First-principles data

formula & system & functional & remark & result \\
\hline
amorphous InGaZnO4 & Ga atom (bonded to 5 O at 1.84 to 2.08 Å), defect-free, quenched sample 6 & r2SCAN & such values missed their lab check; a learned potential made the glass & quadrupole coupling C_Q of ⁷¹Ga 13.8 MHz; field-gradient asymmetry η 0.51 \\
amorphous 1:2:1 indium-gallium-zinc oxide & Ga atom (bonded to 4 O at 1.80 to 1.91 Å), quenched sample no. 2, free of defects & HSE06 on r2SCAN geometries & such values missed their lab check; a learned potential made the glass & quadrupole coupling C_Q of ⁷¹Ga 21.6 MHz \\
amorphous 4:2:3 indium-gallium-zinc oxide & Ga atom (bonded to 4 O at 1.83 to 1.89 Å), quenched sample no. 5, free of defects & r2SCAN with semicore states & such values missed their lab check; a learned potential made the glass & quadrupole coupling C_Q of ⁷¹Ga -14.6 MHz \\
amorphous In-Ga oxide (In:Ga = 1:5) & Ga atom (bonded to 6 O; 3.61 Å from the defect) at an O vacancy (charge +2; the missing O was bonded to 1 In and 3 Ga; nearest metals In at 2.0 Å, Ga at 2.2 Å, Ga at 2.4 Å, Ga at 2.8 Å and Ga at 3.3 Å) & HSE06 on r2SCAN geometries & such values missed their lab check; a learned potential made the glass; includes a lasting rearrangement of the glass & quadrupole coupling C_Q of ⁷¹Ga 15.3 MHz \\
amorphous 3:1:2 indium-gallium-zinc oxide & Ga atom (neighbours O at 1.83, 1.84 and 1.85 Å; H at 1.60 Å; nearest metal Ga at 3.10 Å; 1.6 Å from the defect) at an O vacancy holding two H (charge +2; as one H on metal and a hydroxyl; the missing O was bonded to 2 In and 1 Ga; nearest metals Ga at 1.8 Å, In at 2.2 Å, In at 2.4 Å, Ga at 3.4 Å and Zn at 3.5 Å) & LAK on r2SCAN geometries & such values missed their lab check; a learned potential made the glass & quadrupole coupling C_Q of ⁷¹Ga 6.3 MHz; field-gradient asymmetry η 0.65 \\
amorphous 2:1:1 indium-gallium-zinc oxide & Ga atom (bonded to 4 O; 3.59 Å from the defect) at an O vacancy holding two H (charge 0; as two H on metals; the missing O was bonded to 2 Ga and 1 Zn; nearest metals Ga at 1.9 Å, Zn at 1.9 Å, Ga at 2.2 Å, Ga at 2.8 Å and In at 3.6 Å) & r2SCAN & such values missed their lab check; a learned potential made the glass; includes a lasting rearrangement of the glass; the sign means little, as η is near 1 & quadrupole coupling C_Q of ⁷¹Ga 22.5 MHz; field-gradient asymmetry η 0.91 \\
amorphous 1:3:2 indium-gallium-zinc oxide & Ga atom (bonded to 5 O; to 4 O without the defect; 2.78 Å from the defect) at an O vacancy (charge +2; the missing O was bonded to 1 In, 1 Ga and 1 Zn; nearest metals Zn at 2.4 Å, In at 2.5 Å, Ga at 2.8 Å, Zn at 3.1 Å and Zn at 3.3 Å) & r2SCAN & such values missed their lab check; a learned potential made the glass & quadrupole coupling C_Q of ⁷¹Ga 33.3 MHz; field-gradient asymmetry η 0.07 \\
non-crystalline Ga-Zn oxide of metal composition Ga:Zn = 1:1 & Ga atom (bonded to 4 O at 1.81 to 1.90 Å), quenched sample no. 2, free of defects & LAK on r2SCAN geometries & such values missed their lab check; a learned potential made the glass & quadrupole coupling C_Q of ⁷¹Ga 24.5 MHz \\
non-crystalline In-Ga oxide of metal composition In:Ga = 1:2 & Ga atom (bonded to 6 O at 1.86 to 2.24 Å), quenched sample no. 1, free of defects & r2SCAN & such values missed their lab check; a learned potential made the glass & quadrupole coupling C_Q of ⁷¹Ga -26.7 MHz; field-gradient asymmetry η 0.55 \\
non-crystalline Ga-Zn oxide of metal composition Ga:Zn = 5:1 & Ga atom (neighbours O at 1.86, 1.87 and 1.88 Å; H at 1.55 Å; nearest metal Ga at 2.81 Å; 1.55 Å from the defect) at an O vacancy holding one H (charge +1; as H on metal; the missing O was bonded to 3 Ga; nearest metals Ga at 2.0 Å, Ga at 2.4 Å, Ga at 2.5 Å, Ga at 3.1 Å and Zn at 3.5 Å) & r2SCAN & such values missed their lab check; a learned potential made the glass; the sign means little, as η is near 1 & quadrupole coupling C_Q of ⁷¹Ga -27.6 MHz; field-gradient asymmetry η 0.93 \\
amorphous 3:2:1 indium-gallium-zinc oxide & Ga atom (bonded to 4 O; 3.75 Å from the defect) at an O vacancy holding one H (charge -1; as H on metal; the missing O was bonded to 2 In and 1 Zn; nearest metals In at 2.0 Å, Zn at 2.3 Å, In at 2.5 Å, Ga at 2.8 Å and Ga at 3.4 Å) & HSE06 on r2SCAN geometries & such values missed their lab check; a learned potential made the glass; it may ionize in a larger cell; metals trap two of the electrons, and in HSE06 such forms are almost never as stable as charge +1 & quadrupole coupling C_Q of ⁷¹Ga 30.3 MHz \\
amorphous 1:4:1 indium-gallium-zinc oxide & Ga atom (bonded to 4 O at 1.84 to 1.88 Å), quenched sample no. 1, free of defects & HSE06 on r2SCAN geometries & such values missed their lab check; a learned potential made the glass & quadrupole coupling C_Q of ⁷¹Ga 8.8 MHz \\
amorphous 5:1:6 indium-gallium-zinc oxide & Ga atom (neighbours O at 1.86, 1.86 and 1.87 Å; H at 1.59 Å; nearest metal In at 3.06 Å; 1.59 Å from the defect) at an O vacancy holding one H (charge -1; as H on metal; the missing O was bonded to 1 In, 1 Ga and 1 Zn; nearest metals Ga at 1.6 Å, In at 2.2 Å, Zn at 2.9 Å, In at 3.3 Å and In at 3.5 Å) & HSE06 on r2SCAN geometries & such values missed their lab check; a learned potential made the glass; it may ionize in a larger cell; metals trap two of the electrons, and in HSE06 such forms are almost never as stable as charge +1 & quadrupole coupling C_Q of ⁷¹Ga -15.6 MHz; field-gradient asymmetry η 0.62 \\
amorphous-phase Ga$_{2}$O$_{3}$ & Ga atom (with a share of the trapped electrons; neighbours O at 1.88, 1.96, 1.97 and 2.18 Å; nearest metal Ga at 2.41 Å; 3.43 Å from the defect) at interstitial H (charge -1; as a hydroxyl; nearest metals Ga at 2.2 Å, Ga at 2.7 Å, Ga at 3.0 Å, Ga at 3.2 Å and Ga at 3.3 Å) & LAK on r2SCAN geometries & such values missed their lab check; a learned potential made the glass; metals trap two of the electrons, and in HSE06 such forms are almost never as stable as charge +1; includes a lasting rearrangement of the glass & quadrupole coupling C_Q of ⁷¹Ga -28.0 MHz; field-gradient asymmetry η 0.38 \\
amorphous 2:2:1 indium-gallium-zinc oxide & Ga atom (bonded to 4 O; 3.86 Å from the defect) at interstitial H (charge -1; as a hydroxyl; nearest metals Ga at 2.4 Å, In at 2.6 Å, In at 2.7 Å, In at 3.2 Å and In at 3.2 Å) & r2SCAN & such values missed their lab check; a learned potential made the glass; metals trap two of the electrons, and in HSE06 such forms are almost never as stable as charge +1; includes a lasting rearrangement of the glass & quadrupole coupling C_Q of ⁷¹Ga -15.7 MHz; field-gradient asymmetry η 0.54 \\
amorphous In-Ga oxide (In:Ga = 3:1) & Ga atom (bonded to 4 O; 3.39 Å from the defect) at an O vacancy holding one H (charge -1; as H on metal; the missing O was bonded to 2 In and 1 Ga; nearest metals In at 2.0 Å, In at 2.0 Å, In at 3.4 Å, In at 3.4 Å and In at 3.5 Å) & r2SCAN & such values missed their lab check; a learned potential made the glass; metals trap two of the electrons, and in HSE06 such forms are almost never as stable as charge +1; the sign means little, as η is near 1 & quadrupole coupling C_Q of ⁷¹Ga -9.6 MHz; field-gradient asymmetry η 0.96 \\